| crystal | symmetry | experiment | method | remark | formation energy per atom [eV per atom] |
|---|---|---|---|---|---|
| Li2RbSb | R-3m | - | AM05 | - | -0.5 |
| GaIr2Ni | P4/mmm | - | PET-OMat-S (machine-learned potential) | - | -0.2 |
| Hf2N2Te | Immm | - | PBEsol | - | -1.5 |
| H4In3O4Tl | P1 | - | r2SCAN+D3(BJ) | - | -0.7 |
| Ag2Se4W | I-42m | - | BEEF-vdW | doubtful: it relaxed to a cell whose proportions differ from the given one's by over 8% | -0.2 |
| F6FeTi | P-1 | - | MS1 | not the ground state; doubtful: it includes the strain energy of another functional's geometry | -3.0 |
| MgS2Se4Zn5 | Cm | - | MACE-MPA-0+D3(BJ) (machine-learned potential) | - | -0.8 |
| C4Hf3Ta | I4/mmm | - | BEEF-vdW | - | -0.9 |
| Cl4ORu4S3 | P3m1 | - | PBEsol | doubtful: it includes the strain energy of another functional's geometry | -0.5 |
| I3RbV | P6_3/mmc | - | HSE06 | not the ground state | -1.4 |
| Li2PbSSe2 | Cmc2_1 | - | rSCAN | doubtful: it includes the strain energy of another functional's geometry | -0.8 |
| HfMoSi | Fmmm | - | r2SCAN+SOC | - | -0.5 |
| CaZr2Ni2 | I4/mmm | - | PET-OMat-S (machine-learned potential) | - | -0.2 |
| AsCu2PSi2Ta2 | P4mm | - | HSE06 | - | -0.4 |
| Mo2B | P-31m | Mo2B (tetragonal, I4/mcm): formation enthalpy -106.8 kJ/mol | LAK | doubtful: it includes the strain energy of another functional's geometry | -0.1 |
| CoMnNiTl | F-43m | - | HSE06 | - | 0.0 |
| PdS2Ti | P-6m2 | - | AM05 | - | -0.9 |
| CdScSe2 | R-3m | - | SCAN | - | -1.2 |
| Ti2ZnZr | P4mm | - | PBEsol | - | -0.1 |
| CHfNb | Pmn2_1 | - | r2SCAN | - | -0.7 |
| AlAuHf | F-43m | - | r2SCAN | - | -0.6 |
| CMo2N3Ta2 | Pm | - | LAK | doubtful: it includes the strain energy of another functional's geometry | -0.7 |
| CaPbC4N4S4 | C2 | - | HSE06 | - | -0.2 |
| antiperovskite CEr3In | - | - | r2SCAN | not the ground state | -0.9 |
| Cl4In2RbTl | P2/m | - | LDA | doubtful: it includes the strain energy of another functional's geometry | -1.2 |
| MoRu4Y3 | P4/mmm | - | LDA | - | -0.1 |
| K3H2F | Immm | - | PBEsol | - | -1.0 |
| C2CrNb | Pmm2 | - | MACE-MPA-0 (machine-learned potential) | - | 0.0 |
| Mg2PdPt | P4/mmm | - | MS1 | - | -0.8 |
| Ba2O2SeTeZn2 | P3m1 | - | PBEsol | - | -1.7 |
| GaN8Sc7 | P4/mmm | - | PET-OMAD-S (machine-learned potential) | - | -1.8 |
| Pt2S6SeTeV2 | Cm | - | r2SCAN | doubtful: it includes the strain energy of another functional's geometry | -0.7 |